First-principles data

ωB97M-V//r²SCAN+rVV10 run on α-quartz SiO2(0001) with 9.7 geminal silanols per nm², etch step (*O)2Si(OH)2 + HF(g) → (*O)2SiF(OH) + H2O(g) (HF replacing OH), 1.44 nm² cell (remark: r2SCAN+rVV10 missed its lab check on barriers) finished: E(TS) − E(adsorbed state) = 1.12 eV, ΔETS (relative to the separated reactants) = 0.66 eV, energy barrier of the back reaction from the adsorbed products = 1.13 eV
r²SCAN+rVV10 run on bare TiN(100) surface, reaction SiMe2(NMe2)2 → C6H17N2Si* + H* (by C-H scission, with the H going to the surface's N; SiMe2(NMe2)2 = bis(dimethylamino)dimethylsilane), 1.16 nm² cell (remark: this method missed its lab check on barriers) finished: surface reaction barrier starting from the adsorbed state = 1.30 eV, saddle-point energy relative to the isolated reactants = -0.13 eV
RPBE//r²SCAN+rVV10 run on β-Si3N4(0001) with 6.0 NH2 and 6.0 NH per nm², reaction N-W(NtBu)2(NMe2)* + NH3 → N-W(NtBu)2(NH2)* + HNMe2 (co-reactant's ligand exchange; following N-H* + W(NtBu)2(NMe2)2 → N-W(NtBu)2(NMe2)* + HNMe2; the grafted W is bonded to one NH of the surface), 1.50 nm² cell (remark: r2SCAN+rVV10 missed its lab check on barriers) finished: barrier height referenced to the adsorbed state = 0.94 eV, energy of the transition state above the separated reactants = 1.37 eV, reverse barrier height with respect to the products in their adsorbed state = 0.61 eV, overall activation energy, largest rise from any state to a later one, with desorption included = 1.37 eV
rev-vdW-DF2//r²SCAN+rVV10 run on Si(100)(2×1) with two F atoms per dimer (one on each Si), etch step (*Si)2(*SiF)CF + HF(g) → (*Si)(*SiF)CHF + *SiF (HF breaking the C-Si back bond; C in place of the reacting Si atom), 1.18 nm² cell (remark: r2SCAN+rVV10 missed its lab check on barriers) finished: E_act (adsorbed reactants → TS) = 1.69 eV, ΔETS vs. isolated reactants = 1.34 eV, reverse activation barrier = 2.11 eV
HSE06-D3(BJ)//r²SCAN+rVV10 run on Ge(111) surface with Cl termination, reaction SiH2Cl2(g) + Cl* → H* + SiHCl3(g) (exchange with a surface group; the two bonds swap partners) at a surface Ge atom, 1.25 nm² cell (remark: not checked against measurements) finished: barrier height referenced to the adsorbed state = 1.91 eV, energy of the transition state above the separated reactants = 1.61 eV, reverse barrier height with respect to the products in their adsorbed state = 2.29 eV, overall activation energy, largest rise from any state to a later one, with desorption included = 1.91 eV
r²SCAN+rVV10 run on Mo(110) clean surface, reaction Ta(NMe2)5 → Ta(NMe2)4* + NMe2* (dissociative adsorption), 1.12 nm² cell (remark: this method missed its lab check on barriers; a higher saddle may lie on the way; no saddle was found) finished: energy barrier measured from the start of the path = 0.00 eV
ωB97M-V//r²SCAN+rVV10 run on fluorinated α-Al2O3(0001) with 15.3 F/nm², ligand transfer F* + AlCl(CH3)2 → Cl* + AlF(CH3)2, which hands Cl to a top Al atom (originally bonded to 3 O and 3 F; already with 2 Cl in place of as many F), 1.37 nm² cell (remark: r2SCAN+rVV10 missed its lab check on barriers; a lower path may exist; a surface atom is also pulled from its site) finished: E(TS) − E(adsorbed state) = 1.50 eV, ΔETS (relative to the separated reactants) = 1.06 eV, reverse activation barrier relative to an intermediate = 1.27 eV
rev-vdW-DF2//r²SCAN+rVV10 run on amorphous TiO2 with 4.1 OH per nm², reaction O-H* + Ru(PhEt)(Et-chd) → O-Ru(Et-chd)(PhEt·H)* (Ru(PhEt)(Et-chd) = (1-ethyl-1,4-cyclohexadiene)(ethylbenzene)ruthenium), 1.46 nm² cell (remark: r2SCAN+rVV10 missed its lab check on barriers; a higher saddle may lie on the way; a lower path may exist; crowded by its periodic images; one patch of a glass that a learned potential made; the saddle covers only part of the step) finished: surface reaction barrier starting from the adsorbed state = 1.22 eV
r²SCAN+rVV10 run on fully strained Si0.5Ge0.5(001)-(2×1) on the Si lattice, H-covered, in-plane strain −2.0%, reaction Si3H8(g) + H* → SiH3* + Si2H6(g) (exchange with a surface group; the molecule's Si atom gives one of its own H atoms to the leaving group, and takes the surface's) at a surface Si atom, 2.36 nm² cell (remark: not checked against measurements; a higher saddle may lie on the way; one random arrangement of the alloy) finished: barrier height referenced to the adsorbed state = 1.95 eV, energy of the transition state above the separated reactants = 1.51 eV, reverse barrier height with respect to the products in their adsorbed state = 1.95 eV, overall activation energy, largest rise from any state to a later one, with desorption included = 1.95 eV
rev-vdW-DF2//r²SCAN+rVV10 run on a-HfO2 (6.7 OH/nm²), reaction O-H* + BuCCH → O-(BuCCH·H)* (BuCCH = 1-hexyne), 1.19 nm² cell (remark: r2SCAN+rVV10 missed its lab check on barriers; a lower path may exist; one patch of a glass that a learned potential made) finished: surface reaction barrier starting from the adsorbed state = 1.56 eV, saddle-point energy relative to the isolated reactants = 0.70 eV
RPBE//r²SCAN+rVV10 run on otherwise H-covered AlN(0001), reaction GaCH3(g) + NH2* → NH(GaH(CH3))* (insertion in a surface bond) at a surface Al atom, H on three top atoms in four, a neighbouring Al bears H, 1.00 nm² cell (remark: not checked against measurements; a higher saddle may lie on the way; an electron probably moves on adsorption; the surface has already gained unpaired spins; the surface rearranged as it relaxed) finished: barrier height referenced to the adsorbed state = 0.91 eV
HSE06-D3(BJ)//r²SCAN+rVV10 run on clean Si(001) 2×1, reaction PH3(g) → PH2* + H* (dissociative adsorption; PH2 goes to the Si atom and H to the C atom) at the two atoms of one dimer (bare Si and bare C), 2.36 nm² cell (remark: r2SCAN+rVV10 missed its lab check on barriers; the adsorbed state is at another site) finished: barrier height referenced to the adsorbed state = 1.02 eV